DFT results

SrAgO2 in P4/mmm by TM → DOS near EF (about ±0.4 eV) 0.145 states/eV per atom
Ru2RhAl3 in P4/mmm, neutral Ru vacancy, supercell size: 24 atoms by DFT-LDA → DOS near EF (about ±0.4 eV) 0.506 states/eV per atom
Pt2Al in Pnma, Pd substituting for Pt (site 2 of 2), 12.5% Pd by WC → DOS near EF (about ±0.4 eV) 0.360 states/eV per atom
ScPt5Si in P4/mmm, neutral Pt vacancy (11-fold site), supercell size: 28 atoms by r2SCAN meta-GGA → DOS near EF (about ±0.4 eV) 0.307 states/eV per atom
sodium in Im-3m, substitutional Ti, sublattice concentration 1/32 by DFT-LDA → DOS near EF (about ±0.4 eV) 0.586 states/eV per atom, spin polarisation near the Fermi level 18.75 %, maximum spin magnetic moment on a single atom 1.906 μB
MoMnFeGa in F-43m, Ge-for-Ga substitution, sublattice concentration 1/8 by HSE06 hybrid DFT → DOS near EF (about ±0.4 eV) 0.139 states/eV per atom
BaAuP in P63/mmc, Sn-for-P substitution, 25% Sn-doped by rev-vdW-DF2 → DOS near EF (about ±0.4 eV) 0.269 states/eV per atom
CoPd7 in Fm-3m by BEEF-vdW → DOS near EF (about ±0.4 eV) 1.397 states/eV per atom, spin polarisation near the Fermi level -42.25 %, maximum spin magnetic moment on a single atom 2.156 μB
Ag5Al7 in Pm, neutral Ag vacancy (site 2 of 5), 24-atom cell by vdW-DF3-opt2 → DOS near EF (about ±0.4 eV) 0.335 states/eV per atom
Fe5Pt5Pd2 in C2/m by r2SCAN meta-GGA → DOS near EF (about ±0.4 eV) 0.662 states/eV per atom, spin polarisation near the Fermi level -49.01 %, maximum spin magnetic moment on a single atom 3.280 μB
RuO2 in P42/mnm, Ag substituting for Ru, 1 in 8 by r2SCAN+rVV10 → DOS near EF (about ±0.4 eV) 0.512 states/eV per atom
ZrNiAuAl in P-6m2, neutral Au vacancy, 32-atom cell by r2SCAN meta-GGA → DOS near EF (about ±0.4 eV) 0.492 states/eV per atom
BaCa3Pd in Pm-3m by v2-sregTM → DOS near EF (about ±0.4 eV) 0.905 states/eV per atom
Sc4Ag2ZnAl in R-3m, neutral Ag antisite on the Al site, supercell size: 32 atoms by HSE06 hybrid DFT → DOS near EF (about ±0.4 eV) 0.544 states/eV per atom
LaNbSi3 in P63/mmc by HSE06 hybrid DFT → DOS near EF (about ±0.4 eV) 0.341 states/eV per atom
Pt2CuAl in P4/mmm, In substituting for Cu, 12.5% In by SOGGA → DOS near EF (about ±0.4 eV) 0.219 states/eV per atom
RhPdCuIn in F-43m by DFT-LDA → DOS near EF (about ±0.4 eV) 0.325 states/eV per atom
Ca2HfIr3 in P63/mmc by HSE06 hybrid DFT → DOS near EF (about ±0.4 eV) 0.490 states/eV per atom
LaRhBN in P4/nmm, Y-for-La substitution, sublattice concentration 1/8 by rev-vdW-DF2 → DOS near EF (about ±0.4 eV) 0.206 states/eV per atom
Pt4Ag in C2/m by HSE06 hybrid DFT → DOS near EF (about ±0.4 eV) 0.838 states/eV per atom
Sr2Ca4La in P3m1, neutral Ca vacancy (next to 6 Ca and 6 Sr), supercell size: 28 atoms by r2SCAN meta-GGA → DOS near EF (about ±0.4 eV) 1.337 states/eV per atom
Ba2PtZn2 in C2/m by HSE03 → DOS near EF (about ±0.4 eV) 0.587 states/eV per atom
Hf3S4Te2 in P3m1, neutral Hf vacancy (site 3 of 3), supercell size: 36 atoms by r2SCAN meta-GGA (remark: doubtful: the cell, or its vacuum, may be too small for this result) → DOS near EF (about ±0.4 eV) 0.182 states/eV per atom
In3GaP2Sb2 in R3m by r2SCAN+SOC → DOS near EF (about ±0.4 eV) 0.030 states/eV per atom
Pt3TeSSe4 in P3m1, Cl-for-Se substitution (site 4 of 4), sublattice concentration 1/16 by HSEsol → DOS near EF (about ±0.4 eV) 0.202 states/eV per atom
Fe4Al3B2 in P4/mmm, Pt-for-Fe substitution (14-fold site), sublattice concentration 1/16 by BEEF-vdW → DOS near EF (about ±0.4 eV) 0.404 states/eV per atom
SmSF in P4/nmm by DFT (PBEsol) → DOS near EF (about ±0.4 eV) 2.354 states/eV per atom, spin polarisation near the Fermi level 95.79 %, maximum spin magnetic moment on a single atom 5.133 μB
Fe13Si3 in Pm-3m by r2SCAN meta-GGA → DOS near EF (about ±0.4 eV) 0.695 states/eV per atom, spin polarisation near the Fermi level -45.14 %, maximum spin magnetic moment on a single atom 2.803 μB
Ba3Pd4Au4 in I-42m, neutral Au vacancy, 33-atom cell by r2SCAN+SOC → DOS near EF (about ±0.4 eV) 0.236 states/eV per atom
Cr3GaC2 in P63/mmc by r2SCAN meta-GGA → DOS near EF (about ±0.4 eV) 0.443 states/eV per atom, spin polarisation near the Fermi level 43.26 %, maximum spin magnetic moment on a single atom 1.884 μB
La2Ni4GaSi3 in P-4m2, neutral Ga antisite on the Ni site (site 2 of 3), supercell size: 30 atoms by r2SCAN+rVV10 → DOS near EF (about ±0.4 eV) 0.582 states/eV per atom
Ru3CoAl4 in P4/mmm, Pt-for-Co substitution, sublattice concentration 1/4 by DFT (PBEsol) → DOS near EF (about ±0.4 eV) 0.652 states/eV per atom